Simulation summary

HSE06-D3(BJ)//r2SCAN+rVV10 predicts that the etch step (*O)Si(OH)3 + H2O(g) + H2O(g) → *OH + H2O(g) + Si(OH)4(g) (H2O breaking the last Si-O back bond, with a second H2O as the proton's relay; once the site has reacted with 2 H2O) on amorphous SiO2 with a surface OH concentration of 4.1 × 10¹⁴ cm⁻² (surface Si with pre-reaction bonds to O of 1.62, 1.63, 1.63 and 1.63 Å, of which the 1.63 Å one breaks, lateral cell area 1.45 nm²) (remark: one patch of a glass that a learned potential made; one site of one small amorphous model; the saddle may be that of another motion; the surface is metastable, as it has a lower form) has a calculated thin-slab band gap including surface states at the transition state of 7.00 eV.
HSE06-D3(BJ)//r2SCAN+rVV10 gives the etch step (*Ge)(*GeH)Ge(OH)2 + HF(g) → (*Ge)GeF(OH)2 + *GeH2 (HF breaking the Ge-Ge chain bond; once the site has reacted with 1 H2O) on (110)-oriented germanium in which every top surface atom carries one H atom (supercell cross-section 1.36 nm²) (remark: its k-points omit Γ, so the gap may be too wide) a calculated band gap of the thin slab before the reaction step, including surface states of 2.38 eV, an energy of the highest occupied state of the initial slab, referenced to vacuum of -5.19 eV, a lowest unoccupied level of the slab relative to the vacuum level before reaction of -2.80 eV, a calculated thin-slab band gap including surface states at the transition state of 1.82 eV and a calculated gap between the highest occupied and lowest unoccupied levels of the thin slab with adsorbed products, including surface states of 2.13 eV.
HSE06-D3(BJ)//r2SCAN+rVV10 predicts that the etch step (*N)2(*NH)ZrF + HCl(g) → (*N)2ZrClF···*NH2 (HCl adding across the Zr-N back bond (to *NH); Zr in place of the reacting Si atom; the site also has a dative bond to *NH) on β-phase Si3N4 (0001) surface functionalized with NH2 at 6.0 groups/nm² and NH at 6.0 groups/nm² (supercell cross-section 1.50 nm²) has a calculated band gap of the thin slab before the reaction step, including surface states of 4.35 eV, an energy of the highest occupied state of the initial slab, referenced to vacuum of -5.15 eV, a lowest unoccupied level of the slab relative to the vacuum level before reaction of -0.80 eV, a calculated post-step slab gap (thin slab, incl. surface states, free of gaseous products) of 4.51 eV, a position of the slab's highest occupied electronic level after the step and loss of any gaseous product (vacuum level set to zero) of -5.65 eV and a bottom of the slab's unoccupied states relative to vacuum at the end of the step, with any evolved gas removed of -1.15 eV.
HSE06-D3(BJ)//r2SCAN+rVV10 predicts that the reaction CH3* → CH2* + H* (decomposition of an adsorbed fragment; the group's H moves to a surface P atom that is three or more bonds from its site, and its C atom bonds to a surface Ga atom that is two bonds from its site) at two bonded surface atoms (Ga-CH3 and P-H) on otherwise clean GaP(110) (1.25 nm² cell) (remark: its k-points omit Γ, so the gap may be too wide) has a calculated thin-slab band gap including surface states before the reaction of 2.38 eV, an energy of the slab's highest occupied state with respect to vacuum prior to reaction of -5.88 eV, a slab LUMO energy relative to vacuum before the reaction step of -3.49 eV, a calculated band gap of the thin slab at the transition state (surface states included) of 2.07 eV and a calculated gap between the highest occupied and lowest unoccupied levels of the thin slab bearing the adsorbed products (surface states included) of 2.17 eV.
HSE06-D3(BJ)//r2SCAN+rVV10 predicts that the etch step *GaF3 + HCl(g) → *GaF3-Cl + H (on 1 O), where Cl is shared with Ga (HCl splitting its H-Cl bond) on fluorinated β-Ga2O3(010) (2.9 nm⁻² terminal F, 8.7 nm⁻² bridging F) (supercell cross-section 1.37 nm²) (remark: the surface is metastable, as it has a lower form) has a calculated band gap of the thin slab before the reaction step, including surface states of 4.51 eV, an energy of the highest occupied state of the initial slab, referenced to vacuum of -9.85 eV, a lowest unoccupied level of the slab relative to the vacuum level before reaction of -5.34 eV and a calculated thin-slab band gap including surface states at the transition state of 3.28 eV.
HSE06-D3(BJ)//r2SCAN+rVV10 predicts that the reaction O-H* + SiH3Me → O-SiH2Me* + H2 (first ligand exchange) on hydroxylated α-Al2O3(0001), with 15.3 bridging OH per nm² (1.37 nm² cell) has a calculated thin-slab band gap including surface states before the reaction of 5.65 eV, an energy of the slab's highest occupied state with respect to vacuum prior to reaction of -6.32 eV, a slab LUMO energy relative to vacuum before the reaction step of -0.67 eV, a calculated E_LUMO − E_HOMO of the thin slab after the step (surface states counted, any volatile product removed) of 5.76 eV, an ε_HOMO of the product slab relative to the vacuum level after removal of any volatile product of -6.45 eV and a lowest unoccupied orbital energy of the slab on the vacuum scale after the step, once any gaseous product has left of -0.69 eV.
r2SCAN+rVV10 gives the reaction O-H* + GaCl3 → O-GaCl2* + HCl (first ligand exchange) on hydroxylated monoclinic HfO2(-111), with 2.3 terminal OH and 2.3 bridging OH per nm² (1.31 nm² cell) a calculated thin-slab band gap including surface states before the reaction of 4.84 eV and a calculated E_LUMO − E_HOMO of the thin slab after the step (surface states counted, any volatile product removed) of 4.82 eV.
HSE06-D3(BJ)//r2SCAN+rVV10 predicts that the reaction F* + H* → HF(g) (recombinative desorption) at two neighbouring top atoms (C-F and C-H) on otherwise H-terminated 4H-SiC(000-1) (slab area 0.98 nm² per cell) (remark: its k-points omit Γ, so the gap may be too wide) has a calculated thin-slab band gap including surface states before the reaction of 3.76 eV, an energy of the slab's highest occupied state with respect to vacuum prior to reaction of -4.99 eV, a slab LUMO energy relative to vacuum before the reaction step of -1.22 eV, a calculated E_LUMO − E_HOMO of the thin slab after the step (surface states counted, any volatile product removed) of 1.88 eV, an ε_HOMO of the product slab relative to the vacuum level after removal of any volatile product of -4.75 eV and a lowest unoccupied orbital energy of the slab on the vacuum scale after the step, once any gaseous product has left of -2.88 eV.
HSE06-D3(BJ)//r2SCAN+rVV10 predicts that the reaction GeH3SiH3(g) → GeH2SiH3* + H* (dissociative adsorption) at facing atoms of two dimer rows (bare Si and bare Si) on clean 2×1-reconstructed Si(001) (slab area 2.36 nm² per cell) (remark: its k-points omit Γ, so the gap may be too wide) has a calculated thin-slab band gap including surface states before the reaction of 0.94 eV, an energy of the slab's highest occupied state with respect to vacuum prior to reaction of -5.50 eV and a slab LUMO energy relative to vacuum before the reaction step of -4.56 eV.
HSE06-D3(BJ)//r2SCAN+rVV10 predicts that the etch step (*Si)GeF3 + HF(g) → *SiH + GeF4(g) (HF breaking the last Ge-Si back bond; once the site has reacted with 2 HF) on Si0.5Ge0.5(100)-2×1 with one H saturating the dangling bond of each dimer atom (initial coordination shell of the reacting Ge: 3 F at 1.73, 1.75 and 1.75 Å plus 1 Si at 2.39 Å, scissile bond 2.39 Å, supercell area 1.22 nm²) (remark: its k-points omit Γ, so the gap may be too wide; may include the relief of strain in an etched pit; one random arrangement of the alloy) has a calculated post-step slab gap (thin slab, incl. surface states, free of gaseous products) of 2.23 eV, a position of the slab's highest occupied electronic level after the step and loss of any gaseous product (vacuum level set to zero) of -5.31 eV and a bottom of the slab's unoccupied states relative to vacuum at the end of the step, with any evolved gas removed of -3.07 eV.